Simulation summary

At the HISS level, the complex formed by H in an interstitial position and a substitutional P impurity at the C site in 4H-silicon carbide (space group P63mc) (quasi-cubic (k) C site, total magnetic moment 1 μB for q = +1 and 0 μB for q = 0, metastable configuration for q = +1) (remark: one charge is never the lowest (negative U)) shows a mass-weighted displacement ΔQ between charge states +1 and 0 of 1.04 amu^½ Å and a ΔR_max between charge states +1 and 0 of 0.21 Å. According to DD-r2SCAN, the complex formed by a Ga vacancy and a substitutional O impurity at the N site in hexagonal gallium nitride (N↑ − N↓ equivalent to 1 μB at q = +1 and 2 μB at q = 0) (remark: the spin is unsure; may be a broken-symmetry spin state) has a mass-weighted displacement ΔQ between charge states +1 and 0 of 1.89 amu^½ Å and a ΔR_max between charge states +1 and 0 of 0.18 Å. According to DD-r2SCAN, the complex formed by a substitutional C impurity at the Si site and a substitutional Al impurity at the Si site in β-silicon nitride (N↑ − N↓ equivalent to 1 μB at q = -2 and 0 μB at q = -3) (remark: the pair isn't bound at some charges) has a mass-weighted displacement ΔQ between charge states -2 and -3 of 2.42 amu^½ Å and a ΔR_max between charge states -2 and -3 of 0.42 Å. According to HISS, Be on Ga's site next to a vacancy of Ga in zinc-blende GaAs (space group F-43m) (net spin 2 μB at charge -2 and 1 μB at charge -3) (remark: the pair isn't bound at some charges) has a mass-weighted displacement ΔQ between charge states -2 and -3 of 3.93 amu^½ Å and a ΔR_max between charge states -2 and -3 of 0.32 Å. At the hybrid DFT (HSE06) level, In on Si's site next to interstitial O in diamond cubic Si (space group Fd-3m) (net spin 0 μB at charge +1 and 1 μB at charge 0) shows a mass-weighted displacement ΔQ between charge states +1 and 0 of 3.29 amu^½ Å and a ΔR_max between charge states +1 and 0 of 0.26 Å. At the HISS level, the complex formed by an O vacancy and a substitutional Sc impurity at the Hf site in ordered Hf0.5Zr0.5O2 (space group Pc) (O site, CN = 2 Hf + 1 Zr, ⟨d⟩ = 2.11 Å, M = 1 μB (q = +2) and 0 μB (q = +1)) shows a mass-weighted displacement ΔQ between charge states +2 and +1 of 2.86 amu^½ Å and a ΔR_max between charge states +2 and +1 of 0.19 Å. According to DD-r2SCAN, the complex formed by H in an interstitial position and a substitutional Hf impurity at the Al site in corundum (alumina) (N↑ − N↓ equivalent to 1 μB at q = +1 and 0 μB at q = 0) (remark: one charge is never the lowest (negative U)) has a mass-weighted displacement ΔQ between charge states +1 and 0 of 2.31 amu^½ Å and a ΔR_max between charge states +1 and 0 of 0.23 Å. According to hybrid DFT (HSE06), interstitial O near the interface of amorphous HfO2 on amorphous SiO2 (1.0 Å into the amorphous HfO2 from interface 2, bonded to 2 Hf + 1 O at charge +2, bonded to 2 Hf + 1 Si at charge -2) (remark: one site in one model; the defect moves or rebonds away from this site; not converged with the cell's size; this method missed its lab check; includes rebonding) has a mass-weighted displacement ΔQ between charge states 0 and -2 of 20.9 amu^½ Å. At the hybrid DFT (HSE06) level, a substitutional Mo impurity at the Ga site in monoclinic gallium oxide (at the Ga site with 6 O neighbors (average distance 2.00 Å), spin moment 0 μB in the +3 charge state and 1 μB in the +2 charge state, with the +3 charge state in a metastable structure) shows a mass-weighted displacement ΔQ between charge states +3 and +2 of 2.60 amu^½ Å and a ΔR_max between charge states +3 and +2 of 0.13 Å. At the DFT (r2SCAN) level, a substitutional Os impurity at the Al site in wurtzite aluminum nitride (space group P63mc) (N↑ − N↓ equivalent to 1 μB at q = +2 and 0 μB at q = +1) shows a mass-weighted displacement ΔQ between charge states +2 and +1 of 1.47 amu^½ Å and a ΔR_max between charge states +2 and +1 of 0.09 Å. According to DD-r2SCAN, the complex formed by a substitutional Nb impurity at the Hf site and a substitutional In impurity at the Hf site in monoclinic hafnium oxide (N↑ − N↓ equivalent to 0 μB at q = 0 and 1 μB at q = -1) has a mass-weighted displacement ΔQ between charge states 0 and -1 of 1.34 amu^½ Å and a ΔR_max between charge states 0 and -1 of 0.11 Å. According to HISS, the complex formed by H in an interstitial position and a substitutional S impurity at the O site in alpha-quartz silica (μ_tot(q = +2) = 1 μB, μ_tot(q = +1) = 0 μB, q = +1 in a metastable atomic configuration) (remark: the same atoms are lower as another defect; the pair isn't bound at some charges) has a mass-weighted displacement ΔQ between charge states +2 and +1 of 2.92 amu^½ Å and a ΔR_max between charge states +2 and +1 of 0.22 Å. According to hybrid DFT (HSE06), Mg on Zn's site next to Zn on Ga's site in InGaZnO4 (space group P2/m) (with its cations ordered, net spin 1 μB at charge 0 and 0 μB at charge -1) has a mass-weighted displacement ΔQ between charge states 0 and -1 of 2.61 amu^½ Å and a ΔR_max between charge states 0 and -1 of 0.14 Å. According to hybrid DFT (HSE06), a substitutional Mg impurity at the B site in hexagonal boron nitride (N↑ − N↓ equivalent to 1 μB at q = 0 and 0 μB at q = -1) (remark: it has rearranged away from the named sites) has a mass-weighted displacement ΔQ between charge states 0 and -1 of 1.97 amu^½ Å and a ΔR_max between charge states 0 and -1 of 0.32 Å. According to DD-r2SCAN, a substitutional C impurity at the La site in hexagonal lanthanum oxide (μ_tot(q = -2) = 1 μB, μ_tot(q = -3) = 2 μB, q = -3 in a metastable atomic configuration) (remark: it has rearranged away from the named sites; one charge is never the lowest (negative U); the same atoms are lower as another defect) has a mass-weighted displacement ΔQ between charge states -2 and -3 of 4.79 amu^½ Å and a ΔR_max between charge states -2 and -3 of 0.71 Å. At the hybrid DFT (HSE06) level, interstitial Si near the interface of Si4O5N2 on Si(001) (1.2 Å into the Si from interface 1, bonded to 1 N + 1 O + 1 Si at charge +2, bonded to 1 N + 3 Si at charge 0) (remark: one site in one model; this method missed its lab check; includes rebonding) shows a mass-weighted displacement ΔQ between charge states +2 and 0 of 13.1 amu^½ Å.